Computed values

With r²SCAN+rVV10, we obtain for As₄Te₃ in R3̄m, rhombohedral a B/G of 1.62.

With r2SCAN, we obtain for the niobium gold carbide Nb₄AuC₃ in P6₃/mmc, hexagonal a B/G of 2.35.